First-principles data

Within DD-RSH-CAM, interstitial Mo in BN (F-43m) (remark: a lower state may be missing; a charge may not be stable; this method missed its lab check) is found to have a highest stable charge state of 4 e.
the Ti–Ag pair (neutral atoms, isolated) (lowest-energy state found, with respect to the isolated atoms) was studied in scalar-relativistic CCSD(T) (remark: not checked against measurements), where its E_int at R = 2.4 Å equals -0.973 eV.
Within r2SCAN+rVV10 on rev-vdW-DF2 geometries, an ordered monolayer of the phosphonic acid C7H9O3P (R-PO(OH)2 → RPO3H* + H*, R = benzyl, H* on a surface anion) on bare wurtzite ZnO(10-10) (3.98 × 10¹⁴ molecules/cm², 2 per cell) (remark: this kind of calculation missed its lab check; such changes were mostly too negative; protons moved, so the layer isn't quite the equation's product) is found to have a work function change upon coating (vacuum level shift, no band bending) of 0.08 eV.
Within r²SCAN, Ga_C in 3C-SiC (charge state -1) is found to have a Ga displacement from the ideal lattice site of 0.00 Å.
Si-Si oxidation in the SiH2(OH)-Si(OH)3 silicon cluster model by H2O2(aq) (1 M etchant, +3 explicit H2O, multi-step oxidation) was studied in LC-ωPBE-D3(BJ)/SMD//B3LYP-D4 (remark: this method missed its lab check), where its Gibbs free energy of the reactant complex relative to the separated reactants at 25 °C equals 16.0 kJ mol⁻¹, its ΔG(separated reactants → intermediate adduct) at 25 °C equals 80.4 kJ mol⁻¹, its G(TS2) − G(separated reactants) for Si–O bond making, Si–Si and O–O bond breaking and H transfer at 25 °C equals 102.7 kJ mol⁻¹ and its free energy of the product complex with respect to the isolated reactants at 25 °C equals -562.9 kJ mol⁻¹.
gaseous HfCl4 (name: hafnium tetrachloride) was studied in ωB97X-D3(BJ), where its central atom–ligand distance d(Hf–Cl) equals 2.315 Å, its smallest angle between two Hf–Cl bonds at the same Hf atom equals 109 degrees and its largest ∠Cl–Hf–Cl equals 110 degrees.
The reaction Ru(chd)(CO)2* + H2 → Ru(chd)(CO)2(H2) (which leaves the surface) on amorphous SiO2 with 4.1 OH per nm², carrying the product of Ru(chd)(CO)3 → Ru(chd)(CO)2* + CO (1.45 nm² cell, gas at 10 Pa) was studied in transition-state theory on ωB97M-V//r2SCAN+rVV10 (remark: not checked against measurements; one patch of a glass that a learned potential made; the precursor's own reaction is doubtful; the slab has a lower form), where its −kB d ln k_des/d(1/T) of the gaseous product at 250 °C equals 0.65 eV and its log10 of the desorption rate constant of the gaseous product in s⁻¹ at 250 °C equals 11.6.
The reaction Cl* + Si2H6 → H* + SiH2(SiH3)Cl on Si(100)-2×1:Cl, with a single Cl on every dimer atom (surface cell area 1.18 nm², p = 10 Pa) was studied in transition-state theory on HSE06-D3(BJ)//r2SCAN+rVV10 (remark: r2SCAN+rVV10 missed its lab check on sticking probabilities; a lower, reacted state exists), where its log10(r_net / s⁻¹) per site at 150 °C, competing reactions neglected equals -14.8, its log10(r_net / s⁻¹) per site at 250 °C, competing reactions neglected equals -11.9, its log10(r_net / s⁻¹) per site at 350 °C, competing reactions neglected equals -9.8 and its log10(r_net / s⁻¹) per site at 450 °C, competing reactions neglected equals -8.4.
Within r2SCAN+rVV10 on rescaled r2SCAN geometries, B bound to a monovacancy in Rh (Fm-3m) (5-fold Rh-coordinated B, including the cost of creating the vacancy, α-rhombohedral B reference state) (remark: not checked against measurements) is found to have an E_sol (no ZPE) of 1.13 eV.
Within r2SCAN + T-matrix and Boltzmann transport, Au_Ga in wurtzite GaN (defects with charge +1 and 3 unpaired electrons, no phonon scattering by free carriers, mean over crystal directions) (remark: this method missed its lab check on dopants that give free carriers; the defect's scattering is probably a little low; leaves out scattering by the defect's spin or reorientation) is found to have a phonon thermal conductivity at 300 K and a defect density of 1 × 10¹⁷ cm⁻³ of 238 W/(m K), a lattice thermal conductivity (LTC) with 1 × 10^18 defects/cm^3 at T = 300 K of 226 W/(m K), a κph (T = 300 K, n_def = 1 × 10¹⁹ cm⁻³) of 180 W/(m K), a κ_latt(300 K) at a defect concentration of 1×10²⁰ cm⁻³ of 86.8 W/(m K) and a phonon heat conductivity for 1 × 10²¹ defects per cubic centimeter at 300 K of 26.5 W/(m K).
Within B2GP-PLYP-D3(BJ)//ωB97X-D3(BJ), the dissociation of SiF3(SH) into SiF2(SH) and F in the gas phase (remark: not checked against measurements) is found to have a D_0 of 6.79 eV.
The C_O–H_i center in cubic In2O3 (charge +1, C1 symmetry, local vibrational mode: the 3rd highest of 6, a bend or wag of H across its bond to C) was studied in r²SCAN, where its mode kinetic energy fraction on the defect H equals 0.93, its mode kinetic energy fraction on the defect C equals 0.03, its modal KE fraction (O neighbour, 1.49 Å from defect C) equals 0.02 and its angle between ⟨100⟩ and the displacement of the defect H atom equals 10 degrees.
cyclo[C(CH2CH3)CH2CH2CH2CH] adsorbed on Co(0001) was studied in rev-vdW-DF2 (remark: this method missed its lab check on binding energies), where its free energy of adsorption with harmonic vibrational contributions at 200 °C and 10 Pa equals 0.21 eV, its free energy of adsorption with harmonic vibrational contributions at 300 °C and 10 Pa equals 0.50 eV and its free energy of adsorption with harmonic vibrational contributions at 400 °C and 10 Pa equals 0.78 eV.
Within CCSD(T)//PBE0-D3(BJ), the gas-phase reaction Rh(MeCp)(CO)2 + H2 → RhH(CO)2 + MeCpH (remark: not checked against measurements; the saddle lies below the separated products; oxidative addition wasn't searched) is found to have an enthalpy of activation at 298 K (one step, relative to separated reactants) of 161.0 kJ mol⁻¹.
Within PBEsol ΔSCF on r2SCAN+rVV10 geometries, a C atom (bonded to 3 H and C) of intact adsorbed BuOH on amorphous HfO2 with 6.7 OH per nm² (coverage 0.84 per nm²) (remark: not checked against measurements; one small patch, and a learned potential made the glass) is found to have a core-level C 1s binding-energy shift (relative to C bonded to 3 H and C in gaseous BuOH) of -1.00 eV.
Within scalar-relativistic r2SCAN, the Be–Kr pair (neutral atoms, isolated) (lowest-energy electronic solution found, head-on encounter, energy as ECM) (remark: not checked against measurements) is found to have a r_min at 1 eV of 2.221 Å, a r_min at 3 eV of 1.753 Å, a r_min at 10 eV of 1.374 Å, a r_min at 30 eV of 1.085 Å, a r_min at 100 eV of 0.772 Å and a r_min at 300 eV of 0.532 Å.
bilayer InSe (parallel, AbbA BccB stacking) (strain: +1% biaxial, stacking order: bottom → top, anions: uppercase) was studied in optB86b-vdW (remark: not checked against measurements), where its dipole potential step (upper vacuum relative to lower vacuum) equals -4.5 mV, its interlayer shear mode frequency in the rigid-layer approximation equals 13.6 cm-1, its LB mode frequency (rigid-layer approximation) equals 23.6 cm-1 and its interlayer electrostatic potential difference (top minus bottom, averaged over each layer's atoms) equals -5.3 mV.
Within r²SCAN, a Zn atom (bonded to 5 O; 3.25 Å from the defect) at an O vacancy holding two H (charge +2; as one H on metal and a hydroxyl; the missing O was bonded to 2 Ga and 2 Zn; nearest metals Ga at 1.8 Å, Ga at 1.9 Å, Zn at 2.6 Å, Zn at 3.4 Å and Zn at 3.6 Å) in low-density a-InGaZnO4 (ρ = 5.24 g/cm³) (remark: not checked against measurements; a learned potential made the glass; includes a lasting rearrangement of the glass; without the cell's charged background, about 0.2 eV higher per unit of positive charge; with the core hole its sign may differ) is found to have an initial-state contribution to the Zn 1s binding energy shift from the average over Zn atoms in the defect-free film of -0.36 eV and a ΔEB(Zn 1s, initial state) with respect to the same site in the defect-free cell of -0.03 eV.
an adlayer of acac on Al-terminated RuAl(100) (1.07 nm² cell, acac: acetylacetonate) was studied in optB88-vdW//rev-vdW-DF2 (remark: not checked against measurements; a forced packing, past saturation), where its coverage-dependent average formation energy per adsorbate, θ = 5.6 nm⁻², relative to CH4, H2O and H2 in the gas phase equals 3.89 eV.
O-deficient site (V_O) with 2 H added, close to the a-Al2O3/a-InGaZnO4 interface (1.2 Å deep in a-Al2O3, measured from interface 1) was studied in HSE (remark: one site in one model; includes a wider rearrangement of the stack; a lower structure may be missing; the passivant doesn't stay bonded at the defect; an unsure charge correction; not checked against measurements), where its DFT reaction energy of passivation against H2 molecules, EF at mid-gap in amorphous InGaZnO4 (negative values exothermic) equals -2.75 eV.
Y on Ru's site in Ru (P63/mmc) was studied in r²SCAN, where its relaxation volume V_rel calculated with a supercell of 216 lattice sites equals 10.4 Å3, its minimum interatomic distance between the defect atom and Ru equals 2.75 Å and its Bader charge of the Y defect atom equals 1.47 e.
Within r2SCAN-D4//ωB97X-D3(BJ), the gas-phase dissociative ionization e⁻ + CH3CO → CMe⁺ + O + 2 e⁻ (parent molecule: acetyl radical) (remark: not checked against measurements) is found to have a thermochemical threshold at 0 K of 16.57 eV.
Within HSE, missing O atom with H added, near the boundary of amorphous Al2O3 on amorphous SiO2 (0.6 Å deep in a-Al2O3, measured from interface 1) (remark: one site in one model) is found to have a net spin moment, q = +1 of 0.00 μ_B, a d(H–Si), shortest bond of the H atom, q = +1 of 1.469 Å and an IAO partial charge on H (charge state +1) of -0.17 e.
Within transition-state theory on PBE0-D3(BJ), the gas-phase reaction InEt2(hmds) + NH3 → InEt(NH2)(hmds) + C2H6 (hmds: bis(trimethylsilyl)amido) (remark: not checked against measurements; the barrier from the reactants' complex may be much higher) is found to have a common logarithm of the pseudo-unimolecular rate constant in s⁻¹ at 200 °C with the co-reactant at 100 Pa of -6.6, a common logarithm of the pseudo-unimolecular rate constant in s⁻¹ at 300 °C with the co-reactant at 100 Pa of -5.0 and a common logarithm of the pseudo-unimolecular rate constant in s⁻¹ at 400 °C with the co-reactant at 100 Pa of -3.9.
Within r²SCAN, N_O in beta-Ga2O3 (3-fold Ga-coordinated O site, mean distance 1.91 Å, total magnetic moment 1 μB for q = +2 and 0 μB for q = +1, metastable configuration for q = +1) (remark: from an extrapolated curve; such barriers missed their lab check, and real ones can be far lower) is found to have a Marcus-theory energy barrier to electron capture, initial charge +2 of 0.01 eV.
Within r²SCAN, Mo (Im-3m) (under a constant hydrostatic pressure of 4 GPa, in tension along [111], other stresses relaxed, stress and strain counted from the hydrostatic state) is found to have a stiffness of the softest long-wavelength acoustic mode at a tensile strain of 22.5% of 33.9 GPa.
a single Ru adatom on Ge(100)-(2×1), with one H on each dimer atom (including any reaction with the surface) was studied in rev-vdW-DF2 (remark: the same calculation in r2SCAN+rVV10 missed its lab check; it reacts with the surface, and a lower structure may well be missing), where its binding energy relative to the free atom (positive = bound) equals 4.97 eV.
Within PBE0-D3(BJ)/SMD//B3LYP-D4 with 12 explicit outer waters, the aqueous equilibrium [Sb(OH)3] + C4H6O6 ⇌ [Sb(C4H4O6)(OH)(H2O)2] (ligand, in any protonation state: L-tartrate) (remark: not checked against measurements, and ωB97M-V/SMD's mean absolute error on binding constants is 1.8 log units) is found to have a log Keq at 25 °C of 4.7.
4-layer WSe2 with AbA BcB CaC AbA stacking (stacking listed bottom to top, anions in uppercase) was studied in rev-vdW-DF2 (remark: not checked against measurements), where its van der Waals gap between the facing atomic planes of layers 1 and 2 from the bottom equals 3.183 Å, its van der Waals gap between the facing atomic planes of layers 2 and 3 from the bottom equals 3.183 Å and its van der Waals gap between the facing atomic planes of layers 3 and 4 from the bottom equals 3.183 Å.
Within r²SCAN, Mn_Al in wurtzite AlN (P63mc) (most favourable atomic arrangement for each defect charge) (remark: not checked against measurements) is found to have an acceptor level (−/0) above Ev of 2.09 eV, a pressure coefficient of the (0/-1) transition level relative to the valence band maximum of 20 meV/GPa and a d(EC − ET)/dp, 0/-1 level of 22 meV/GPa. Experiment gives AlN (P63mc) a defect level above the valence band of 2.6 eV (for Mn, deep acceptor, photoionization absorption bands).
a cell of 16 MgO formula units in the NaCl structure with 4 Be substituting for Mg (one special quasirandom structure, (001) film biaxially strained by -1%, space group P1, pseudocubic a ≤ b) was studied in GGA-PBEsol (remark: not checked against measurements), where its a-axis length equals 4.121 Å, its length of lattice vector b equals 4.127 Å, its lattice constant c equals 4.228 Å, its cell volume per formula unit equals 17.96 Å3 and its max(abs(α − 90°), abs(β − 90°), abs(γ − 90°)) equals 1.4 degrees.
Within rev-vdW-DF2//r2SCAN+rVV10, the reaction Zr(NH3)* + 4 F* → Zr vacancy + ZrF4(NH3)(g) at a top Zr atom (originally bonded to 6 F) on β-ZrF4 (100) surface (1.54 nm² surface cell) (remark: not checked against measurements) is found to have an energy change on desorption of the etch product of 3.03 eV.